r2SCAN meta-GGA predicts that monoclinic BaSrBiCl (space group Cm) has a Debye temperature derived from elastic moduli of 128.7 K.
rigid-ion Morse (force field) predicts that orthorhombic Ba2Co3O5 (space group Immm) (remark: doubtful: it relaxed to a cell whose proportions differ from the given one's by over 8%) has a Debye temperature derived from elastic moduli of 374.3 K.
MACE-MPA-0 (machine-learned potential) predicts that monoclinic Sr6Si2SO (space group C2/m) has a Debye temperature derived from elastic moduli of 226.1 K.
PET-OMat-S (machine-learned potential) predicts that monoclinic Cr2SnSi3 (space group C2) has a Debye temperature derived from elastic moduli of 475.4 K.
DFT (PBEsol) gives monoclinic In5P4Sb (space group Cm) a Debye temperature derived from elastic moduli of 266.1 K.
HSE06 hybrid DFT predicts that triclinic Co8P8Te5Se3 (space group P1) has a Debye temperature derived from elastic moduli of 510.6 K.
MACE-MPA-0 (machine-learned potential) predicts that cubic BaSrZrTaO6 (space group F-43m) has a Debye temperature derived from elastic moduli of 329.7 K.
DFT (PBEsol) gives hexagonal Nb2Ni3Al (space group P6_3/mmc) a Debye temperature derived from elastic moduli of 490.9 K.
MACE-MPA-0 (machine-learned potential) predicts that HfGeO4 (space group P4/nbm) has a Debye temperature derived from elastic moduli of 470.6 K.
DFT (PBEsol) predicts that MgAg2I4 (space group I-42m) has a Debye temperature derived from elastic moduli of 109.2 K.
DFT-LDA predicts that orthorhombic Ba4TeSeH4 (space group Cmmm) has a Debye temperature derived from elastic moduli of 225.0 K.
r2SCAN meta-GGA gives monoclinic Sc6GeS5 (space group C2/m) a Debye temperature derived from elastic moduli of 504.6 K.